Computed values

Task: estimate the HSE06 + SOC result for an In0.5625Al0.4375As0.8125P0.1875/InxAl1−xP (x = 0.9375) heterostructure, coherently strained to (110)-oriented InP.
Answer: electron barrier from the first layer into the second -0.141 eV, hole barrier from the first layer into the second 0.183 eV, computed first layer's gap 1.425 eV and computed second layer's gap 1.468 eV

Q: What does r2SCAN give for LaRu2 in contact with GaN(10-10)?
A: The interface energy is 0.48 J/m².

Q: What does r2SCAN+rVV10 give for Fm-3m SrS(100) on P-4m2 AlInP2(100) [zincblende (110)]?
A: The work of separation is 0.46 J/m², the shortest distance across is 2.32 Å and the interface dipole is -1.72 eV.

Q: What does r2SCAN give for interfacial Te occupying the Si site in the C54-TiSi2(010)/Si(001) contact (at a coverage of 0.67 × 10¹⁴ atoms cm⁻²) (remark: a nearly equal site gives another shift; the contact is strongly strained; an idealized interface; this method failed its lab check)?
A: The segregation energy (from the interior of Si) is -2.04 eV and the segregation energy (from the interior of C54-TiSi2) is -0.68 eV.

Q: What does r2SCAN+rVV10 with HSE06 band edges give for P63/mmc Cr2AlC(0001) on Pnma SrTa2O6(101) (remark: this method failed a lab check: a barrier's change between two metals on one substrate)?
A: The electron barrier is 0.72 eV and the hole barrier is 4.08 eV.

Q: What does r2SCAN+rVV10 with HSE06 band edges give for I-42m Cu2CdSnTe4(101) on F-43m GaP(110)?
A: The valence offset (film less substrate) is 0.84 eV and the conduction offset (film less substrate) is -0.86 eV.

Q: What does r2SCAN+rVV10 give for the MoxW1−xSe2 (x = 0.25)/WTeS vdW heterojunction?
A: The binding energy is 17.60 meV/Å², the spacing is 3.447 Å and the interface dipole is -0.046 eV.

Task: estimate the r2SCAN+rVV10 with HSE06 band edges result for F-43m BeTe(110) on I-42d AgInS2(110), fit 2 (remark: this method missed its lab check).
Answer: valence offset (film less substrate) 0.30 eV and conduction offset (film less substrate) 1.23 eV

Task: estimate the r2SCAN+rVV10 with HSE06 band edges result for monolayer PtS2 on ZrTe2 (remark: this method failed a lab check: a barrier's change between two contacts, against spectra).
Answer: electron barrier 0.788 eV and hole barrier 1.862 eV

Q: What does r2SCAN+rVV10 give for the Im-3m W(110)/P4/nmm SnO(001) interface?
A: The shortest distance across is 2.82 Å and the interface dipole is 0.82 eV.

Q: What does r2SCAN give for As in place of Si at the interface of GaP on Si(001) (0.84×10¹⁴ per cm²)?
A: The segregation energy (from the interior of Si) is -0.14 eV.

Q: What does r2SCAN+rVV10 give for R3m KBrO3(11-20) on Cmce FeSi2(010)?
A: The work of separation is 2.74 J/m², the shortest distance across is 1.55 Å and the interface dipole is 0.34 eV.

Q: What does r2SCAN+rVV10 with HSE06 band edges give for Pnna BiNbO4(110) on C2/c LaNbO4(110)?
A: The valence offset (film less substrate) is 0.07 eV and the conduction offset (film less substrate) is -1.05 eV.

Q: What does r2SCAN give for crystalline Ta3Be on top of a-HfO2, with 4.5 interfacial O atoms per nm² (remark: a learned potential made the glass)?
A: The work function of the parted electrode is 4.521 eV and the unrelaxed work of separation is 3.620 J/m².

Q: What does a dielectric-dependent hybrid + SOC give for a BaTiO3/KTaxNb1−xO3 (x = 0.5) heterostructure, coherently strained to (001)-oriented BaTiO3?
A: The hole barrier from the first layer into the second is 0.232 eV, the computed first layer's gap is 3.187 eV and the computed second layer's gap is 3.287 eV.

Task: estimate the r2SCAN with HSE06 band edges result for ZrN in contact with 3C-SiC(100) (remark: this method failed its lab check).
Answer: electron barrier 0.59 eV and hole barrier 1.63 eV

Q: What does r2SCAN+rVV10 give for the R-3c InF3(01-12)/P-43m Cu3TaSe4(110) interface?
A: The work of separation is 0.47 J/m², the shortest distance across is 1.89 Å and the interface dipole is 0.38 eV.

Task: estimate the r2SCAN with HSE06 band edges result for Hf5Si3 in contact with InGaAs2(001) (remark: this method failed its lab check).
Answer: electron barrier -0.05 eV and hole barrier 0.57 eV

Task: estimate the r2SCAN+rVV10 result for the NbSe2/ML α-In2Se3 (tetrahedral In down) contact.
Answer: unrelaxed work of separation 0.252 J/m², spacing 3.399 Å, work function of the contact 5.785 eV and change of vacuum level on adding the sheet 0.856 eV

Q: What does r2SCAN+rVV10 give for Ag(111)/AlN(11−20) (remark: this method failed its lab check)?
A: The work of separation is 1.18 J/m², the work of adhesion (at most twice the metal's surface energy) is 1.18 J/m² and the contact angle is 93 degrees.

Task: estimate the r2SCAN+rVV10 result for P21 HfZrO4(001) [ferroelectric hafnia (100)] on R-3m Sb2Te3(0001).
Answer: work of separation 0.33 J/m², shortest distance across 3.16 Å and interface dipole 0.21 eV

Q: What does r2SCAN+rVV10 give for the P6_3/mmc AuSn(10-11)/Fm-3m HfO2(111) interface?
A: The shortest distance across is 2.17 Å and the interface dipole is 0.51 eV.

Q: What does r2SCAN+rVV10 with HSE06 band edges give for I-42d CuGaS2(110) on Pnma GeSe(001)?
A: The valence offset (film less substrate) is -0.37 eV and the conduction offset (film less substrate) is 0.48 eV.

Task: estimate the r2SCAN with HSE06 band edges result for MoN in contact with InP(110) (remark: this method failed a lab check: a barrier's change between two contacts on one III–V crystal; this method failed a lab check: a barrier's change between two nitrides or other such compounds on Si or Ge).
Answer: electron barrier 0.34 eV and hole barrier 1.00 eV

Q: What does r2SCAN+rVV10 with HSE06 band edges give for Fm-3m Li3Sb(110) on Pnnm In4Te3(010)?
A: The valence offset (film less substrate) is 0.52 eV and the conduction offset (film less substrate) is 1.08 eV.

Q: What does r2SCAN with HSE06 band edges give for PdIn in contact with Ge(111) (remark: this method failed its lab check)?
A: The electron barrier is 0.69 eV and the hole barrier is -0.04 eV.

Q: What does r2SCAN+rVV10 with HSE06 band edges give for P4/mmm Sr2Nb5O9(001) on F-43m TaRuSb(110) (remark: this method failed a lab check: a barrier's change between two metals on one substrate)?
A: The electron barrier is 0.89 eV and the hole barrier is 0.36 eV.

Task: estimate the r2SCAN+rVV10 result for Fm-3m Co2MnSn(100) on Pa-3 PdAs2(100).
Answer: work of separation 3.51 J/m², shortest distance across 2.25 Å and contact potential -0.88 eV

Task: estimate the r2SCAN with HSE06's opening result for amorphous SiO2/largely crystalline HfO2 with a layer of Ge-Pm oxide containing 50% Ge and 50% Pm (remark: a learned potential made the glass; 4f levels left out).
Answer: computed slab gap 4.942 eV

Q: What does r2SCAN+rVV10 with HSE06 band edges give for Ni(001)/LiTaO3(10−10)?
A: The electron barrier is 1.61 eV.

Q: What does r2SCAN+rVV10 give for the P4/mmm FePt(001)/P2_12_12_1 As2O5(100) interface (remark: this method failed a lab check: work of separation)?
A: The work of separation is 3.78 J/m².

Q: What does r2SCAN+rVV10 give for Ce(001)/Ti2N(111)?
A: The work of separation is 2.32 J/m², the work of adhesion (at most twice the metal's surface energy) is 2.32 J/m², the contact angle is 54 degrees and the spacing is 2.45 Å.